Computed values

formula & system & theory & remark & Zr 3d5/2 core ionization energy (relative to the vacuum level of the surface with no adsorbate, calibrated using one experimental peak) [eV] \\
\hline
monoclinic ZrO₂(1̄11) hydroxylated to 4.5 bridged OH groups/nm² & surface Zr atom (bonded to 6 O, and to O of the adsorbate; 1.5 Å below the adsorbate-free surface's top heavy atom) beside intact adsorbed EtCOOH, at a coverage of 0.75/nm² & r2SCAN ΔSCF on r2SCAN+rVV10 geometries & its lab check passed, but had no case like this; its calibration, in a metal, may not carry over; at best metastable, as a reacted form is lower; a bond of the surface opens; less sure for a transition metal in a compound & 186.20 \\
clean GaN(101̄0) surface & Zr atom (bonded to 4 Cl, and to 2 N of the surface) of intact adsorbed ZrCl4, at a coverage of 1.01/nm² & r2SCAN ΔSCF on r2SCAN+rVV10 geometries & its lab check passed, but had no case like this; its calibration, in a metal, may not carry over; less sure, as electrons probably drifted into a level that the hole pulls down; less sure for a transition metal in a compound & 187.17 \\
hydroxyl-covered hexagonal La₂O₃(0001) bearing 10.0 OH groups per square nanometer & Zr atom (in C4H13N2OZr; bonded to 2 N and O, and to 3 O of the surface) of the adsorbed product of the step O-Zr(NMe2)3* + H2O → O-Zr(NMe2)2(OH)* + HNMe2 (earlier: Zr(NMe2)4 binds at O-H and loses NMe2 as HNMe2), at a coverage of 0.83/nm² & PBEsol ΔSCF on r2SCAN+rVV10 geometries & its lab check passed, but had no case like this; one of several forms of this termination; the surface is metastable, as it has a lower form; its calibration, in a metal, may not carry over; the product may have lower forms; a little less sure, as it converged slowly; less sure for a transition metal in a compound & 183.84 \\
hydroxylated monoclinic HfO2(-111), with 2.3 terminal OH and 2.3 bridging OH per nm² & Zr atom (in C7H12NOZr; bonded to O, N and 5 C, and to 2 O of the surface) of the adsorbed product of the step O-Zr(C5H5)(NMe2)2* + H2O → O-Zr(C5H5)(NMe2)(OH)* + HNMe2 (earlier: ZrCp(NMe2)3 binds at O-H and loses NMe2 as HNMe2), coverage 0.76 per nm² & PBEsol ΔSCF on r2SCAN+rVV10 geometries & its lab check passed, but had no case like this; its calibration, in a metal, may not carry over; the product may have lower forms; less sure for a transition metal in a compound & 186.05 \\
hydroxylated β-Ga2O3(010), with 5.8 terminal OH and 5.8 bridging OH per nm² & Zr atom (in C6H18N3Zr; bonded to 3 N, and to 4 O of the surface) of the adsorbed product of the step O-H* + Zr(NMe2)4 → O-Zr(NMe2)3* + HNMe2, coverage 0.73 per nm² & r2SCAN ΔSCF on r2SCAN+rVV10 geometries & its lab check passed, but had no case like this; its calibration, in a metal, may not carry over; the product may have lower forms; less sure for a transition metal in a compound & 185.66 \\
surface-hydroxylated (0001) α-Al₂O₃ (areal density of bridging OH = 15.3 nm⁻²) & Zr atom (in C9H24N3Zr; bonded to 3 N, and to 3 O of the surface) of the adsorbed product of the step O-H* + Zr(NEtMe)4 → O-Zr(NEtMe)3* + HNEtMe, at a coverage of 0.73/nm² & HSE06 ΔSCF on r2SCAN+rVV10 geometries & its lab check passed, but had no case like this; its calibration, in a metal, may not carry over; the product may have lower forms; less sure for a transition metal in a compound & 184.41 \\
low-cristobalite SiO₂ (101) facet terminated by single silanols at 4.9/nm² & Zr atom (in a molecule with no bond to the surface; bonded to 3 N and 5 C) of intact adsorbed ZrCp(NMe2)3, at a coverage of 0.61/nm² & r2SCAN ΔSCF on r2SCAN+rVV10 geometries & its lab check passed, but had no case like this; its calibration, in a metal, may not carry over; at best metastable, as a reacted form is lower; less sure for a transition metal in a compound & 186.20 \\